DFT results

Task: estimate the DFT (PBEsol) result for the v_In⁰ defect in tetragonal GaIn₄P₅ in #82 (calculated in a cell of 30 atoms) (remark: doubtful).
Answer: net spin magnetic moment per cell 0.423 μ_B and max. atomic spin moment ms 0.054 μ_B

Q: What does HISS give for the v_Ba⁰ defect in cubic Sn₃LaBa₄O₁₂ in #229 (calculated in a cell of 40 atoms)?
A: The electronic density of states near the Fermi level (within about 0.4 eV) is 0.616 states/eV per atom.